BEEF-vdW run on Al1 Cu1 Ir1 Nb1 (space group P4/nmm) finished: calculated band gap = 0.00 eV
HSE06+D3 run on AsCl5 (space group P63/mmc) finished: calculated band gap = 2.74 eV
HSE run on kesterite Cu2ZnSnSe4 (space group I-4), strained +3% in shear between [100] and [001] finished: calculated band gap = 0.74 eV [measured: unstrained Cu2ZnSnSe4 (tetragonal, I-4): band gap 1.0 eV]
HSE run on Bi2 F1 Na1 S3 (space group P2_1/m) finished: calculated band gap = 2.46 eV
rev-vdW-DF2 run on O1 P2 S2 (space group C2/m) finished: calculated band gap = 1.19 eV
HSE run on S3 Y2 (space group Fddd), +2% (001) biaxial strain finished: calculated band gap = 2.76 eV [measured: unstrained S3 Y2 (monoclinic, P21/m): band gap 2.58 eV]
DFT-LDA run on Br (space group C2/m), at 6 GPa finished: calculated band gap = 0.00 eV
TM run on C2 O4 Sn1 (space group C2/c), -1% (001) biaxial strain finished: calculated band gap = 2.50 eV
r²SCAN run on C1 Sr3 (space group Cmme), 1.5 GPa finished: calculated band gap = 0.00 eV
r²SCAN run on Ba3FeSb2O6 (space group P-3m1) finished: calculated band gap = 0.00 eV
HSE run on Al7 Ca1 Sr2 (space group P-4m2) finished: calculated band gap = 0.00 eV
r²SCAN run on Ba1 Cu1 Ga3 (space group I4mm), +1.6% (001) biaxial strain finished: calculated band gap = 0.00 eV
vdW-DF-C09 run on Al1 Br6 Ga1 Pb1 (space group R3), uniaxially strained by +1% along [11-20] finished: calculated band gap = 2.69 eV
HISS run on As2 Fe3 O8 (space group P-1), +1% (001) biaxial strain finished: calculated band gap = 3.69 eV
TPSS run on Al1 Ga1 O8 Ta2 (space group Cm) finished: calculated band gap = 4.18 eV
HSE run on Ag2 Hg1 S1 Si1 Te3 (space group Cm) finished: calculated band gap = 1.08 eV